First-principles data

compound; symmetry; system; expt.; method; calculated band gap Eg [eV]
TiO2; Pnma; (001) surface, 13.6 Å film; bulk TiO2 (anatase, I41/amd): band gap 3.2 eV; HSEsol; 4.07
TiNb₃Ga₂; Cmmm, orthorhombic; (100) face, 10.7 Å film; -; vdW-DF2; 0.00
K₂Sb₂STe₃; P1, triclinic; -; -; DFT (PBEsol); 0.80
AuPd₂InSn₂; P3̄m1, trigonal; -; -; r2SCAN+SOC; 0.00
BaHfSn₂O₇; C2, monoclinic; -; -; DD-RSH-CAM; 5.44
Hf2PtGa2; C2/m; (100) surface, 9.0 Å film; -; optB88-vdW; 0.00
SnZn₂Sb₂; I4cm, tetragonal; (100) face, 8.3 Å film; -; HSE06 hybrid DFT; 0.00
CoNi₃; R3̄m, rhombohedral; (101̄0) face, 4.2 Å film; -; DFT (PBEsol); 0.00
IrCoNi₂Al₄; I4mm, tetragonal; (100) face, 4.0 Å film; -; HSE06 hybrid DFT; 0.00
magnesium bismuthide; -; (0001) slab, about 14 Å thick, with As for the outermost Bi; -; HSE06 hybrid DFT; 0.75
Hf2TaGe2; P4/mbm; (101) surface, 9.8 Å film; -; GAM; 0.00
Ba₄SiGeO₈; Pm, monoclinic; -; -; DFT (PBEsol); 4.27